DFT-HSE06 gives Sc on Hf's site next to Y on Hf's site in monoclinic HfO2 in P21/c (charge -1, spin 1/2, about C1 symmetry, nucleus: Y with 7 O at 2.18 to 2.37 Å, part of the defect, 3.63 Å from the atom with the most spin) (remark: this charge is never the stable one; the isotropic part lacks core polarization) a ⁸⁹Y hyperfine A-tensor eigenvalue of smallest magnitude of 0.46 MHz, an intermediate-magnitude principal value of the ⁸⁹Y hyperfine tensor of 0.51 MHz and a largest-magnitude principal component of A(⁸⁹Y) of 0.66 MHz.